Crystal & Symmetry & System & Theory & Remark & Surface energy [J/m2] \\
\hline
PtCu6 & R-3m & (10-11) surface, 3.5 Å film & PET-MAD-S 1.6 (machine-learned potential) & - & 1.70 \\
NbPd₇ & I4/mmm & (100) face, film 3.9 angstroms in thickness & GGA-PBEsol & - & 2.01 \\
ScCuOS & P4/nmm & (100) face, film 14.4 angstroms in thickness & HSE & doubtful: the cells may differ in a second way, such as a distortion that only some of them made, so their differences needn't come from the stated change & 0.57 \\
ordered La₂Br₂.₅Cl₀.₅ & C2/m & (010) face, film 8.0 angstroms in thickness & GGA-PBEsol & - & 0.55 \\
Y₄Pd₂Ag & R3̄m & (101̄1) face, film 12.6 angstroms in thickness & BEEF-vdW & doubtful: it includes the strain energy of another functional's geometry & 1.08 \\
Pd₂AuBi & Fm3̄m & (110) face, film 7.0 angstroms in thickness & SCAN+rVV10 & doubtful: it includes the strain energy of another functional's geometry & 1.02 \\
La₂PdNiCu & P2₁/m & (010) face, film 14.5 angstroms in thickness & GGA-PBEsol & - & 1.20 \\
Ge₃C₂ & Imm2 & (110) face, film 8.1 angstroms in thickness & GGA-PBEsol & - & 1.77 \\
Sc₂Ru₃Al & Cmmm & (100) face, film 6.5 angstroms in thickness & PET-MAD-S 1.6 (machine-learned potential) & - & 2.31 \\
HgZnSSe & P2221 & (110) surface, 4.1 Å film & GGA-PBEsol & - & 0.23 \\
BaPt₂Sb₂ & C2/m & (110) face, film 14.3 angstroms in thickness & r²SCAN+rVV10+SOC & doubtful: it includes the strain energy of another functional's geometry & 0.82 \\
MgY₂Te₄ & C2/m & (110) face, film 12.2 angstroms in thickness & HSE & - & 0.48 \\
beta-lead(IV) oxide & P4₂/mnm & (110) face, film 3.5 angstroms in thickness & optB86b-vdW & doubtful: it includes the strain energy of another functional's geometry & 1.21 \\
PbSn₂S₂Se & Cmc2₁ & (100) face, film 11.3 angstroms in thickness & OFR2 & doubtful: it includes the strain energy of another functional's geometry & 0.13 \\
Ca2CdO3 & Immm & (001) surface, 20.0 Å film & r²SCAN+D3(BJ) & - & 1.87 \\
Ti4Fe & I4/m & (100) surface, 10.6 Å film & HSE & doubtful: it includes the strain energy of another functional's geometry & 2.64 \\